RhIn<sub>2</sub> (Fm-3m, #225)
functional: HSE06
calculated band gap: 0.00 eV

cubic Laves phase NbCo<sub>2</sub>, substitutional iridium impurity at the niobium site (IrNb), 1 in 8
functional: LDA
density of states within about 0.4 eV of the Fermi level: 1.487 states/eV per atom

(100)-oriented SrPdSi<sub>3</sub> surface (I4mm, #107), 4.3 Å film
functional: HSE06
remark: doubtful: it includes the strain energy of another functional's geometry
surface energy: 0.94 J/m2

NdRu2Ge2 (I4/mmm, no. 139), (100) facet, 4.2 Å slab
functional: PBEsol
surface energy: 1.95 J/m2

(110)-oriented Ru<sub>2</sub>PtNiAl<sub>4</sub> surface (P4/mmm, #123), 4.3 Å film
functional: PBEsol
surface energy: 2.24 J/m2

AgSeO3 (P2_1/m)
functional: r2SCAN+D3(BJ)
mean spacing of the layers: 7.313 Å

Y2Ni4ZnAs3 (P-4m2), neutral As vacancy (4-fold site), 30-atom cell, from the pure elements
functional: HSE06
remark: doubtful: it includes the strain energy of another functional's geometry
defect formation energy: 3.34 eV

FePdNi4 (C2/m)
functional: HSE06
net moment: 1.14 μB/atom

Sr<sub>2</sub>WO<sub>4</sub> (Fmmm, #69)
functional: AM05
density of states within about 0.4 eV of the Fermi level: 0.342 states/eV per atom

SbAsS<sub>3</sub> (Pnma, #62)
functional: r2SCAN+rVV10
calculated widest gap near the Fermi level: 1.482 eV
calculated gap between filled and empty levels: 1.482 eV
lab value: SbAsS3 (amorphous): optical gap 1.93 eV (film, 298 K, indirect allowed Tauc fit, as-prepared, optical transmission)

(100)-oriented KFeAs surface (P4/nmm, #129), 9.6 Å film
functional: PBEsol+DMFT
largest lasting moment of a d shell in the paramagnet: 1.824 μB
largest instantaneous moment of a d shell: 2.296 μB

(10-10)-oriented Ge<sub>2</sub>Si surface (P-3m1, #164), 13.7 Å film, hydrogen-capped
functional: r²SCAN
ionization energy: 4.62 eV

CdHg3Zn4Te8 (Pmm2), Al substituting for Hg (site 2 of 2), 1 in 6
functional: HSE06
calculated widest gap near the Fermi level: 1.043 eV
calculated gap between filled and empty levels: 0.000 eV

Ta<sub>2</sub>Co (I4/mcm, #140), substitutional tungsten impurity at the tantalum site (WTa), 1 in 16
functional: BEEF-vdW
substitution energy: 0.37 eV

potassium cyanamide (C2/m, #12)
functional: r²SCAN
volume: 17.9 Å³/atom

ordered CuIn<sub>0.5</sub>Ga<sub>0.5</sub>Te<sub>2</sub> (I-42m, #121), substitutional silicon impurity at the gallium site (SiGa), 1 in 4
functional: PBEsol
substitution energy: 1.37 eV

Fe<sub>4</sub>Ni<sub>5</sub>, (100) thin film, about 11 Å thick ({110} on the underlying cubic axes)
functional: PBEsol
net moment: 1.57 μB/atom

(110)-oriented Pd<sub>5</sub>Au<sub>4</sub>Bi surface (P4/mmm, #123), 7.1 Å film
functional: r²SCAN
remark: doubtful: the cells may differ in a second way, such as a distortion that only some of them made, so their differences needn't come from the stated change
surface energy: 1.00 J/m2

CoB2O4 (C2/c), Sb substituting for Co, 12.5% Sb
functional: r2SCAN+rVV10
remark: not the ground state; doubtful: the cell isn't fully relaxed
net spin moment of the cell: 20 μB
largest spin moment on one atom: 2.662 μB

HfPdCu (P4/nmm)
functional: r2SCAN+D3(BJ)-ATM
density of states within about 0.4 eV of the Fermi level: 0.312 states/eV per atom

Ti<sub>6</sub>CuZn (P4/mmm, #123)
functional: PBEsol
density of states within about 0.4 eV of the Fermi level: 1.344 states/eV per atom

(110)-oriented Ba<sub>4</sub>TeI<sub>4</sub> surface (C2/m, #12), 9.2 Å film
functional: PBEsol
electron affinity: 2.46 eV

(11-20)-oriented TiTaAlN surface (P-6m2, #187), 7.5 Å film
functional: HSE06
calculated band gap: 0.00 eV

Mg<sub>2</sub>Pd<sub>3</sub>Sn (P-3m1, #164)
functional: PET-OMat-S (machine-learned potential)
lowest optical phonon at the zone centre (negative if imaginary): 75.05 cm⁻¹